Computed values

| Formula | Space group | Case | Functional | Remark | Result |
|---|---|---|---|---|---|
| amorphous In-Ga-Zn oxide (In:Ga:Zn = 3:1:2) | - | Zn atom (bonded to 4 O; 2.82 Å from the defect) at interstitial H (charge -1; as a hydroxyl; nearest metals Ga at 2.3 Å, Zn at 2.5 Å, In at 2.6 Å, In at 2.8 Å and Zn at 2.8 Å) | r2SCAN meta-GGA | not checked against measurements; a learned potential made the glass; it may ionize in a larger cell; metals trap two of the electrons, and in HSE06 such forms are almost never as stable as charge +1; without the cell's charged background, about 0.2 eV higher per unit of positive charge; with the core hole its sign may differ | Zn 1s binding energy shift without final-state effects, relative to the Zn average in the defect-free film -0.09 eV; initial-state ΔBE(Zn 1s) vs. the same atom without the defect 0.23 eV |
| rhodium aluminide | Pm-3m | Ar_i migration, highest saddle point along the three-dimensional migration path, Ar adjacent to 4 Al and 2 Rh | r2SCAN meta-GGA | - | energy ħω of the lower of the two Ar modes transverse to the diffusion path (frozen lattice) 38 meV; energy ħω of the higher of the two Ar modes transverse to the diffusion path (frozen lattice) 54 meV |
| conversion of RuF5* + Al* to RuF4* + AlF* over RuAl(110) with a mixed Al–Ru termination | - | - | optB88-vdW//rev-vdW-DF2 | this method puts whole depositions too far uphill | reaction energy for separately adsorbed reactants and products -2.10 eV |
| the reaction Ir(EtCp)(cod)* → Ir(cod)* + (EtCp)* on Ir(211) precovered with 5.5 H per nm² | - | 1.82 nm² cell, cod: 1,5-cyclooctadiene | optB88-vdW//rev-vdW-DF2 | the same calculation in rev-vdW-DF2 missed its lab check on clean surfaces' barriers; an adsorbate's ring lies on the surface, and has nearly left its metal; the barrier may be far too high, as the path may not begin at the reactant's lowest pose; DFT didn't follow the whole path | E_a from the adsorbed reactant 2.22 eV |
| α-cristobalite SiO2(101) with 4.9 single silanols per nm² | - | etch step (*NH)2(*O)SiF + HF(g) + NH3(g) → (*NH)2SiF2 + *OH + NH3(g) (HF breaking the Si-O back bond, with NH3 as the proton's relay; NH in place of two of the site's O neighbours), 1.63 nm² cell | r²SCAN+rVV10 | - | ΔE_ZPE (separated reactants → separated products) 0.09 eV |
| Si3Ge:Tl (P-4m2, 4.17% of Si sites, [Tl] = 1.5×10²¹ cm⁻³) | - | ordered alloy host, neutral dopants in a periodic supercell, site with 2 Si and 2 Ge neighbors, lattice fixed at undoped r2SCAN values, C_2v site, without spin-orbit coupling | r2SCAN meta-GGA | the same calculation in HSE06 missed its lab check; another form is close in energy, and other methods may prefer it | calculated change in E_g on adding as many holes to the undoped host in jellium 0.032 eV; hole effective mass from the plasma frequency (undoped host in jellium, same p) 0.376 m₀; unscreened plasmon energy of the undoped host at matched hole density in a homogeneous neutralizing background 2.35 eV |
| amorphous phase of In-Ga-Zn-O with 1:4:1 cation stoichiometry | - | O atom (bonded to 1 In and 2 Ga; 2.69 Å from the defect) at an O vacancy with one H 2.0 Å away (charge -1; as H on metal; the missing O was bonded to 1 In and 2 Ga; the metals nearest to the vacant site are Ga at 1.5 Å, In at 1.6 Å, Ga at 2.3 Å, Ga at 3.3 Å and Zn at 3.6 Å) | HSE06 on r²SCAN geometries | such values missed their lab check; a learned potential made the glass; metals trap two of the electrons, and in HSE06 such forms are almost never as stable as charge +1 | ¹⁷O QCC (C_Q) 4.65 MHz |
| disilicon dinitride oxide | Cmc21 | P_Si-P_Si associate, charge state -2 | r2SCAN meta-GGA | such values missed their lab check | initial-state chemical shift of the nitrogen 1s binding energy for one atom 3.7 Å from the centre of the defect, referenced to the perfect lattice -1.60 eV; initial-state chemical shift of the nitrogen 1s binding energy for one atom 4.1 Å from the centre of the defect, referenced to the perfect lattice -0.38 eV; initial-state chemical shift of the nitrogen 1s binding energy for one atom 4.5 Å from the centre of the defect, referenced to the perfect lattice -1.22 eV; initial-state chemical shift of the silicon 2p binding energy for one atom 4.7 Å from the centre of the defect, referenced to the perfect lattice -1.09 eV |
| Mg atom occupying an Ir site in amorphous Ir45Ta55 | - | averaged over the different sites | r2SCAN meta-GGA | not checked against measurements; a learned potential made the glass; only 2 sites gave a value; sites were chosen for an easy hop of the host's atom | binding energy to a neighboring Ir vacancy (positive = attractive) -0.30 eV |
| aluminium | Fm-3m | Ti_Al at the 60° 1/2⟨110⟩ dislocation, 1/2⟨110⟩(111) slip system, dislocation line along ⟨110⟩, one defect every 8.5 Å along the dislocation | RPBE on PBEsol geometries | the same calculation in r2SCAN missed its lab check; only the best place tried, as it's hardly bound or is repelled | defect–dislocation interaction energy, with attraction counted as positive -0.01 eV |
| clean wurtzite ZnO(10-10) | - | surface Zn atom (bonded to 3 O, and to Cl of the adsorbate; level with the adsorbate-free surface's top heavy atom) beside reacted SiMe3Cl (split into C3H9Si (on O) and Cl (on Zn)), adsorbed at an areal density of 0.75/nm² | r²SCAN on r²SCAN+rVV10 geometries | other products may be lower | Zn Bader charge (ground state) 1.25 e; Zn Bader charge (core-hole state, incl. hole charge) 1.82 e |
| initially bare Cu(111), then modified (added N: 4.6 per nm²) | - | recoil ejection of N from the surface, kick along the outward normal to the N atom, which has 4 N-Cu bonds to the surface and lies 0.03 Å below the highest atom, 0.66 nm² cell at 0 K | RPBE on r²SCAN geometries | the same calculation in r2SCAN missed its lab check on differences between elements' cohesive energies | ΔE for removal of neutral N to infinity (all atoms frozen) 4.35 eV |